Ir(111)-(2×2) with 0.25 ML of O in fcc sites, surface Ir atom (bonded to H and 9 Ir, and to B of the adsorbate; 1.1 Å below the adsorbate-free surface's top heavy atom; one of 2 alike) beside reacted BH3 (split into B (on Ir and O), 2 × H (on Ir) and OH (with O from the slab, with no bond to the surface)), coverage 0.98 × 10¹⁴ cm⁻² by PBEsol ΔSCF on r2SCAN+rVV10 geometries (remark: its lab check passed, but had no case like this; other products may be lower) → Ir 4f7/2 binding energy (referenced to the Fermi level, calibrated to one measured line) 60.63 eV, E_B(Ir 4f7/2) − E_B(substrate Ir 4f7/2) -0.18 eV